Formula & Space group & Case & Theory & Remark & Result \\
\hline
tetragonal hafnium orthosilicate & I4$_{1}$/amd, #141 & F–B defect pair (F$_{O}$–B$_{Si}$), charge -1, spin 1/2, about Cs symmetry, nucleus: F with 2 Hf at 2.06 to 2.18 Å, part of the defect, 2.64 Å from the atom with the most spin & HSE06 & this charge is never the stable one & site spin magnetisation (Voronoi-cell integration) 0.001 electrons \\
baddeleyite-type hafnium dioxide & - & Zr–Si defect pair (Zr$_{Hf}$–Si$_{Hf}$), charge +1, spin 1/2, about C1 symmetry, nucleus: Hf with 7 O at 2.05 to 2.23 Å, 2.18 Å from the atom with the most spin & DD-PBE0 on HSE06 geometries & - & site spin magnetisation (Voronoi-cell integration) -0.005 electrons \\
4H-carborundum & P6$_{3}$mc, #186 & Pt-for-Si substitution (Pt$_{Si}$), 4H polytype, charge -1, spin 3/2, on the hexagonal site of Si, about C3v symmetry, nucleus: Si with 4 C at 1.84 to 1.90 Å, 3.09 Å from the atom with the most spin, mean of 6 alike & DD-PBE0 on HSE06 geometries & - & site spin magnetisation (Voronoi-cell integration) 0.033 electrons \\
diamond cubic elemental silicon & Fd$\bar{3}$m, #227 & Zn–Pt defect pair (Zn$_{Si}$–Pt$_{Si}$), charge -1, spin 1/2, about Cs symmetry, nucleus: Si with 1 Pt at 2.32 Å and 3 Si at 2.35 to 2.39 Å, 2.32 Å from the atom with the most spin, mean of 2 alike & DD-PBE0 on HSE06 geometries & sensitive to the k-mesh & site spin magnetisation (Voronoi-cell integration) 0.057 electrons \\
zincblende Si$_{0.5}$Ge$_{0.5}$ & - & interstitial W (W$_{i}$), an ordered alloy, charge +1, spin 1/2, about C3v symmetry, nucleus: Ge with 4 Si at 2.40 Å, 4.92 Å from the atom with the most spin & HSE06 & sensitive to the k-mesh & site spin magnetisation (Voronoi-cell integration) 0.063 electrons; spin-up minus spin-down s occupation in the atom's PAW sphere 0.007 electrons; p-orbital spin population in the atom's PAW sphere 0.040 electrons; d contribution to the site's PAW-sphere spin magnetisation 0.001 electrons \\
alpha-Al2O3 & R-3c & Cl on O's site next to La on Al's site, charge 0, spin 1/2, about C1 symmetry, nucleus: Cl with 3 Al at 2.13 to 2.25 Å and 1 La at 2.61 Å, part of the defect, 2.61 Å from the atom with the most spin & HSE06 & this charge is never the stable one & site spin magnetisation (Voronoi-cell integration) 0.054 electrons; p-orbital spin population in the atom's PAW sphere -0.005 electrons; d contribution to the site's PAW-sphere spin magnetisation 0.019 electrons \\
cubic yttrium(III) oxide & - & Hf–F defect pair (Hf$_{Y}$–F$_{O}$), charge -2, spin 1, on the Y site with 6 O at a mean 2.28 Å, about C1 symmetry, nucleus: Y with 6 O at 2.24 to 2.39 Å, 3.79 Å from the atom with the most spin & DD-PBE0 on HSE06 geometries & - & site spin magnetisation (Voronoi-cell integration) 0.137 electrons \\
monoclinic zirconium oxide & - & Ga–Cl defect pair (Ga$_{Zr}$–Cl$_{O}$), charge -1, spin 1/2, on the O site with 3 Zr at a mean 2.09 Å, about C1 symmetry, nucleus: Zr with 7 O at 2.07 to 2.27 Å, 3.18 Å from the atom with the most spin & PBEsol on HSE06 geometries & this charge is never the stable one & site spin magnetisation (Voronoi-cell integration) 0.153 electrons \\
ordered Hf$_{0.5}$Zr$_{0.5}$O$_{2}$ & Pc, #7 & O–Si defect pair (O$_{i}$–Si$_{Hf}$), polar orthorhombic phase, Hf and Zr in alternate (001) planes, charge -1, spin 1/2, about C1 symmetry, nucleus: Zr with 8 O at 2.10 to 2.39 Å, 2.14 Å from the atom with the most spin & DD-PBE0 on HSE06 geometries & this charge is never the stable one & site spin magnetisation (Voronoi-cell integration) -0.013 electrons \\
cubic indium(III) phosphide & F$\bar{4}$3m, #216 & C–C defect pair (C$_{P}$–C$_{P}$), charge +1, spin 1/2, about Cs symmetry, nucleus: P with 4 In at 2.55 to 2.57 Å, 2.55 Å from the atom with the most spin, mean of 2 alike & DD-PBE0 on HSE06 geometries & this charge is never the stable one & site spin magnetisation (Voronoi-cell integration) 0.042 electrons \\
A-lanthanum(III) oxide & - & H–Ge defect pair (H$_{i}$–Ge$_{La}$), charge +1, spin 1/2, about Cs symmetry, nucleus: La with 7 O at 2.34 to 2.68 Å, 3.46 Å from the atom with the most spin, mean of 2 alike & r2SCAN on HSE06 geometries & this charge is never the stable one & site spin magnetisation (Voronoi-cell integration) 0.006 electrons \\